First-principles data

Compound; System; Theory; Remark; log10 k at 100 °C (high-pressure limit, k in cm³ molecule⁻¹ s⁻¹); log10 k at 200 °C (high-pressure limit, k in cm³ molecule⁻¹ s⁻¹); log10 k at 300 °C (high-pressure limit, k in cm³ molecule⁻¹ s⁻¹); log10 k at 400 °C (high-pressure limit, k in cm³ molecule⁻¹ s⁻¹)
gas-phase abstraction Ru(chd)(CO)3 + CH3 → Ru(cyclo[CH2CHCHCHCHCH])(CO)3 + CH4; chd: 1,3-cyclohexadiene; transition-state theory with Eckart tunneling on PBE0-D3(BJ)//ωB97X-D3(BJ); not checked against measurements; -15.0; -14.6; -14.3; -14.1
protolytic elimination of HF from IrF6 + HCOOH to form Ir(HCOO)F5 in the gas phase; -; transition-state theory with Eckart tunneling on ωB97M-V//ωB97X-D3(BJ); "this method missed its lab check on rates; strong spin-orbit coupling is left out"; -28.8; -25.2; -22.9; -21.2
gas-phase reaction RuCp2 + Si(OH)3(Si(OH)3) → Ru(Si(OH)3)Cp + Si(OH)3(cyclo[CHCHCHCHCH]); "second reactant: a molecular model of an oxygen vacancy, which is an Si-Si bond; surface modeled: silica"; transition-state theory with Eckart tunneling on PBE0-D3(BJ)//ωB97X-D3(BJ); "not checked against measurements; in ωB97M-V at 300 °C it's limited by the products' separation, so only an upper bound; the new group bends back onto the metal, which a surface may not allow"; -47.1; -38.7; -33.2; -29.4
gas-phase protolysis Ru(CH3)Cp(CO)2 + CH3OH → Ru(CH3O)Cp(CO)2 + CH4; -; transition-state theory with Eckart tunneling on PBE0-D3(BJ)//ωB97X-D3(BJ); the same calculation in ωB97M-V missed its lab check on rates; -42.1; -36.2; -32.4; -29.6
the gas-phase abstraction Al(CH3)3 + H → Al(CH2)(CH3)2 + H2; -; transition-state theory with Eckart tunneling on r2SCAN-D4//ωB97X-D3(BJ); -; -10.3; -10.2; -10.1; -10.1
gas-phase abstraction from SiCl4 by CH3 to form SiCl3 and CH3Cl; -; transition-state theory with Eckart tunneling on CCSD(T)//ωB97X-D3(BJ); this method's rates of abstraction were about tenfold off measurements; -31.3; -27.2; -24.6; -22.7
gas-phase reaction Si(CH3)3(OCH3) + Si(OH)2(OSiH3)2 → Si(CH3)3(OSi(OH)(OSiH3)2) + CH3OH; "second reactant: a molecular model of a geminal silanol; surface modeled: silica"; transition-state theory with Eckart tunneling on ωB97M-V//ωB97X-D3(BJ); not checked against measurements; -30.1; -27.4; -25.6; -24.3
vapor-phase oxidative addition (OA) step W(CO)5 + SiH2Cl2 → WH(SiHCl2)(CO)5; -; transition-state theory with Eckart tunneling on r2SCAN-D4//ωB97X-D3(BJ); "the same calculation in ωB97M-V missed its lab check on rates; overstated, as the saddle lies below the reactants; may be far slower at low pressure"; -11.9; -12.5; -13.0; -13.2
the gas-phase abstraction Co(tmeda)Cl2 + H → Co(CH3N(CH3)CH2CHN(CH3)CH3)Cl2 + H2; tmeda: tetramethylethylenediamine; transition-state theory with Eckart tunneling on PW6B95-D3(BJ)//ωB97X-D3(BJ); "not checked against measurements; spin-contaminated; part of the path wasn't followed, so the barrier may be higher"; -13.5; -12.9; -12.5; -12.2
gas-phase reaction MoO2Br2 + Si(OH)2(OSiH3)2 → MoO(OSi(OH)(OSiH3)2)(OH)Br2; "second reactant: a molecular model of a geminal silanol; surface modeled: silica"; transition-state theory with Eckart tunneling on PBE0-D3(BJ)//ωB97X-D3(BJ); not checked against measurements; -24.4; -23.0; -22.1; -21.3
the gas-phase reaction HN(CH3)2 + Si(NH2)4 → NH3 + Si(NH2)3(N(CH3)2); "second reactant: a molecular model of an amino group; surface modeled: silicon nitride"; transition-state theory with Eckart tunneling on r2SCAN-D4//ωB97X-D3(BJ); "not checked against measurements; part of the path wasn't followed, so the barrier may be higher"; -27.8; -25.2; -23.4; -22.1
the gas-phase ligand exchange SiH3N(CH3)2 + Al(CH3)2Cl → SiH2ClN(CH3)2 + AlH(CH3)2; -; transition-state theory with Eckart tunneling on PBE0-D3(BJ)//ωB97X-D3(BJ); not checked against measurements; -20.8; -19.7; -19.0; -18.5
gas-phase reaction MoH2Cp2 + SiH3OH → MoH(OSiH3)Cp2 + H2; "second reactant: a molecular model of a lone silanol, in its smallest model; surface modeled: silica"; transition-state theory with Eckart tunneling on PBE0-D3(BJ)//ωB97X-D3(BJ); not checked against measurements; -39.7; -34.3; -30.8; -28.3
gas-phase reaction SiCl3(CH2CH2CH3) + Si(OH)(OSiH3)3 → SiCl2(OH)(CH2CH2CH3) + SiCl(OSiH3)3; "second reactant: a molecular model of a lone silanol; surface modeled: silica"; transition-state theory with Eckart tunneling on PW6B95-D3(BJ)//ωB97X-D3(BJ); "not checked against measurements; part of the path wasn't followed, so the barrier may be higher; a lower saddle may exist"; -28.6; -26.4; -24.9; -23.8
the gas-phase reaction Al(CH3)3 + cyclo[OSiH2OSiH2OSiH2] → Al(OSiH2OSiH2OSiH2CH3)(CH3)2; "second reactant: a molecular model of a siloxane ring of three Si; surface modeled: silica"; transition-state theory with Eckart tunneling on PBE0-D3(BJ)//ωB97X-D3(BJ); not checked against measurements; -17.8; -17.1; -16.7; -16.3
protolytic elimination of CH4 from Al(CH3)3 + HCl to form Al(CH3)2Cl in the gas phase; -; transition-state theory with Eckart tunneling on PW6B95-D3(BJ)//ωB97X-D3(BJ); "the same calculation in ωB97M-V missed its lab check on rates; overstated, as the saddle lies below the reactants"; -12.6; -12.6; -12.6; -12.6
vapor-phase conversion of Rh(CH2CHCH2)(CO)2 and BH3 into RhH(CO)2 and BH2CH2CHCH2 by exchange of ligands; -; transition-state theory with Eckart tunneling on ωB97M-V//ωB97X-D3(BJ); "not checked against measurements; in ωB97M-V at 300 °C it's limited by the products' separation, so only an upper bound; overstated, as the saddle lies below the reactants"; -19.5; -16.8; -15.0; -13.7
vapor-phase conversion of SiH2Cl2 and Zn(C2H5)2 into SiHCl2CH2CH3 and ZnH(C2H5) by exchange of ligands; -; transition-state theory with Eckart tunneling on ωB97M-V//ωB97X-D3(BJ); not checked against measurements; -30.1; -27.0; -25.0; -23.5
gas-phase ligand exchange Rh(acac)3 + BH3 → RhH(acac)2 + BH2OC(CH3)(CHC(CH3)(O)); acac: acetylacetonate; transition-state theory with Eckart tunneling on ωB97M-V//ωB97X-D3(BJ); "not checked against measurements; overstated, as the saddle lies below the reactants"; -14.7; -14.4; -14.2; -14.0
RuO4 + H2 → RuO2(OH)2 (addition, gas phase); -; transition-state theory with Eckart tunneling on r2SCAN-D4//ωB97X-D3(BJ); "not checked against measurements; may be far slower at low pressure"; -18.8; -17.3; -16.3; -15.6
the gas-phase reaction Si(CH3)2(N(CH3)2)2 + Si(OCH3)(OSiH3)3 → Si(CH3)2(N(CH3)2)(OSi(OSiH3)3) + N(CH3)3; "second reactant: a molecular model of a methoxy group; surface modeled: silica"; transition-state theory with Eckart tunneling on PBE0-D3(BJ)//ωB97X-D3(BJ); not checked against measurements; -56.1; -48.1; -42.8; -39.0
gas-phase oxidative addition Rh(C2H4)(acac) + H2O → RhH(C2H4)(acac)(OH); acac: acetylacetonate; transition-state theory with Eckart tunneling on r2SCAN-D4//ωB97X-D3(BJ); "the same calculation in ωB97M-V missed its lab check on rates; may be far slower at low pressure"; -11.0; -11.5; -11.8; -12.1
protolytic elimination of HF from HfF4 + HCl to form HfClF3 in the gas phase; -; transition-state theory with Eckart tunneling on CCSD(T)//ωB97X-D3(BJ); "the same calculation in ωB97M-V missed its lab check on rates; its basis overbinds saddles with such heavy atoms, so the barrier is probably too low"; -14.7; -14.3; -14.0; -13.7
the gas-phase ligand exchange SiHCl3 + AlH(CH3)2 → SiH2Cl2 + Al(CH3)2Cl; -; transition-state theory with Eckart tunneling on PBE0-D3(BJ)//ωB97X-D3(BJ); "not checked against measurements; overstated, as the saddle lies below the reactants"; -13.7; -13.9; -14.1; -14.2